DFT results

Task: estimate the r2SCAN meta-GGA result for SrCoGe in I4$_{1}$md, tetragonal.
Answer: bulk modulus B$_{0}$ 55 GPa

Task: estimate the r2SCAN meta-GGA result for Ba$_{4}$Ru$_{3}$O$_{12}$ in R$\bar{3}$m, rhombohedral.
Answer: bulk modulus B$_{0}$ 113 GPa

Task: estimate the r2SCAN meta-GGA result for K$_{3}$LiSiO$_{4}$ in P2$_{1}$/c, monoclinic.
Answer: bulk modulus B$_{0}$ 40 GPa

Task: estimate the r2SCAN+U result for BaCeCl$_{5}$ in C2/c, monoclinic.
Answer: bulk modulus B$_{0}$ 39 GPa

Task: estimate the r2SCAN+rVV10 result for CmSI in Pmmn, orthorhombic.
Answer: bulk modulus B$_{0}$ 20 GPa

Q: What does r2SCAN+rVV10 give for PO2 in Cm?
A: The bulk modulus B$_{0}$ is 50 GPa.

Task: estimate the r2SCAN meta-GGA result for Fe$_{4}$AlGeO$_{8}$ in R3, rhombohedral.
Answer: bulk modulus B$_{0}$ 200 GPa

Q: What does DFT-LDA give for gray arsenic?
A: The bulk modulus B$_{0}$ is 61 GPa.
In experiments on As (R-3m), the bulk modulus is 59 GPa.